orthorhombic ordered Zr₀.₅Ti₀.₅GeO₄ [Immm, #71]; PBEsol; calculated smallest direct gap 1.387 eV
tetragonal ordered Hf₁.₅Zr₀.₂₅Ti₀.₂₅Pd [I4mm, #107]; r2SCAN; density 11.94 g/cm³; mean distance to the nearest neighbour 2.850 Å; lattice constant a 4.612 Å; lattice constant c 21.39 Å; mean distance from Ti to its 14 nearest neighbours 3.099 Å; mean distance from Zr to its 14 nearest neighbours 3.099 Å
tetragonal Rb₂MgGeO₄ [I4̄, #82]; PBEsol; energy of formation -2.03 eV per atom
Pt4Au [C2/m]; HSE06; lowest optical phonon at the zone centre (negative if imaginary) 27.13 cm⁻¹
orthorhombic AlWO₄ (aluminum tungsten oxide) [Cmmm, #65]; PBEsol; elastic Debye temperature 666.4 K
trigonal ZrTi₂Ni₃Si₃ (zirconium titanium nickel silicide) [P3m1, #156], (0001) plane strained biaxially by +3%, remaining dimensions unchanged; PBEsol (remark: doubtful); static permittivity 28.6
La2Ge2Te [R-3m]; HSE06; energy of formation -1.23 eV per atom
tetragonal intermetallic ZrRh₂Cu [P4/mmm, #123]; HSE06 (remark: without LO-TO splitting); top optical phonon 221 cm⁻¹
trigonal HfTi₂C₂N [P3m1, #156]; PBEsol; resistivity at 300 K 12.3 μΩ cm
orthorhombic Bi₂SO₆ [Ccce, #68]; r2SCAN; density 7.571 g/cm³; mean distance to the nearest neighbour 1.852 Å; lattice constant a 5.750 Å; lattice constant b 14.44 Å; lattice constant c 5.771 Å; mean distance from the S site to its 4 nearest neighbours 1.483 Å
tetragonal ordered Ba₀.₇₅Ca₀.₂₅Se [P4/mmm, #123]; DD-RSH-CAM; calculated smallest direct gap 3.393 eV
SC16 GaAs [Pa3̄, #205], uniaxial [001] strain of +3%, laterally clamped; SevenNet-l3i5 (machine-learned potential); energy relative to the unstrained cell 5.626 meV/atom; uniaxial stress, positive in tension 2.692 GPa
orthorhombic intermetallic SrZnInGa₂ [Imm2, #44]; rSCAN; energy of formation -0.42 eV per atom
trigonal Sr₃Ga₃Ge₂SbO₁₄ [P321, #150]; r2SCAN; lowest optical phonon at the zone centre (negative if imaginary) 49.02 cm⁻¹; mean electronic relative permittivity 3.248; long-wavelength refractive index (mean over directions) 1.802; birefringence (extraordinary less ordinary index) 0.026
triclinic C₂BrNO [P1̄, #2]; SevenNet-l3i5+D3(BJ) (machine-learned potential); bulk modulus 8 GPa
orthorhombic intermetallic YPdZn₂Al [Imm2, #44]; HSEsol; volume 17.9 Å³ per atom
PdAl4Si [I41/amd]; LDA; density of states within about 0.4 eV of the Fermi level 0.288 states/eV per atom
triclinic ordered CuHgGaTe₀.₅S₂.₅ [P1, #1], in the unit cell of Cu₂Hg₂In₂TeS₅; PBEsol (remark: without LO-TO splitting); top optical phonon 305 cm⁻¹
hexagonal intermetallic BaPt₃Cu₂ [P6/mmm, #191]; AM05; volume 17.6 Å³ per atom
tetragonal intermetallic Ti₃Co₂Cu [P4/mmm, #123]; r2SCAN; volume 13.7 Å³ per atom
orthorhombic LaYMo₂N₆ (lanthanum yttrium molybdenum nitride) [Amm2, #38], (010)-plane biaxial strain: -0.75%; optB88-vdW; calculated smallest direct gap 0.981 eV
orthorhombic intermetallic PtCu₂Al₄ [Cmmm, #65]; r2SCAN+SOC; energy of formation -0.50 eV per atom
cubic intermetallic Pt₂Mg₃In [Pn3̄m, #224]; PET-OMat-S (machine-learned potential); volume 21.2 Å³ per atom
rhombohedral CuPtF₆ (copper platinum fluoride) [R3̄, #148], under uniaxial strain of -2% in the [0001] direction; r2SCAN; mean transverse strain 1.083 %